Calculated properties

* Hf₀.₅Zr₀.₅O₂:(Y,Nb) in the polar Pca2₁ phase, on 12.5% and 12.5% of cation sites respectively, at zero stress, single quasirandom Hf₁₂Zr₁₂Y₄Nb₄O₆₄ supercell without domain walls, tensor axes: 1 long axis, 3 along P (P = 0 in fluorite): DFT-PBEsol (remark: not checked against measurements) C44 80 GPa, C55 78 GPa, C66 116 GPa